Calculated properties

compound  space group  method  surface energy γ [J/m²]  Φ [eV]
orthorhombic Ti2NbSn  Cmcm  r2SCAN, for its lowest face  1.61  4.20